formula & space group & functional & remark & YMn$_{6}$Sn$_{4}$Ge$_{2}$–YMn$_{6}$Si$_{4}$Ge$_{2}$ mixing energy (P6/mmm endmembers as reference) [meV/atom] \\
\hline
SnMn$_{6}$YSi$_{3}$Ge$_{2}$ & P$\bar{6}$m2, hexagonal & PW91 & doubtful: it includes the strain energy of another functional's geometry & 53.95 \\